- ordered Cd0.5Zn0.5S0.5Se0.5 in P3m1, neutral Zn_{Cd} (next to 4 Se), 48 atoms per supercell, pure elements as reference: r²SCAN+D4 energy of formation -0.4 eV
- In2ZnPd2 in P4/mbm, (100) face, film thickness 3.4 Å: hybrid DFT (HSE06) D(E) averaged from about 0.2 eV below to about 0.2 eV above EF 0.469 states/eV per atom
- ordered Ta0.75Nb0.25Mo in P4/mmm, Zr_{Ta} (site 3 of 3), sublattice concentration 1/12: hybrid DFT (HSE06) substitution energy 0.9 eV
- AcCuTeO6 in P312: MACE-MPA-0 (machine-learned potential) bulk elastic modulus 112 GPa
- Ga5InAs3Sb3 in Pm, neutral V_{Sb} (next to 4 Ga), simulation box of 24 atoms: hybrid DFT (HSE06) theoretical energy separation between the highest filled and lowest empty states 0.000 eV
- Y6GeTe3Se2 in C2/m, (010) surface, 18.6 Å film: DFT (r2SCAN) WF 2.7 eV
- Ti3Ni4Ge2SnSi in Imm2: DFT (PBEsol) mean atomic volume 14 Å³ per atom
- Zn3Sc4Si in R-3m, (10-10) face, film thickness 5.4 Å: DFT (r2SCAN) D(E) averaged from about 0.2 eV below to about 0.2 eV above EF 0.929 states/eV per atom
- LaCaSe2 in I41/amd, (001) face, film thickness 11.9 Å: r²SCAN+SOC (remark: doubtful: the k-mesh, or the interpolation on it, may be too coarse) D(E) averaged from about 0.2 eV below to about 0.2 eV above EF 0.352 states/eV per atom
- Ni3CoNb2 in P63/mmc, (10-10) face, film thickness 8.2 Å: hybrid DFT (HSE06) (remark: doubtful) WF 4.2 eV
- Pd2P in P31m: DFT (PBEsol) D(E) averaged from about 0.4 eV below to about 0.4 eV above EF 0.520 states/eV per atom
- ZnAuMg2Ba in I4mm: DFT (r2SCAN) unit cell dimension a 4.558 Å, length of lattice vector c 12.29 Å
- AlTa2O6 in P42/mnm, (001) face, film thickness 4.5 Å: optB88-vdW (remark: doubtful: a missing or small moment may come from starting with too little spin, or none) WF 4.7 eV
- CoIrTa in P63/mmc: hybrid DFT (HSE06) theoretical bandgap energy 0.0 eV
- HgCu2Br3I in Cm, neutral V_{Br} (site 2 of 2), 35 atoms per supercell, pure elements as reference: DFT (r2SCAN) energy of formation 1.7 eV
- Mg3CdSn2O8 in Imm2: hybrid DFT (HSE06) theoretical largest gap near EF 3.734 eV, theoretical energy separation between the highest filled and lowest empty states 3.734 eV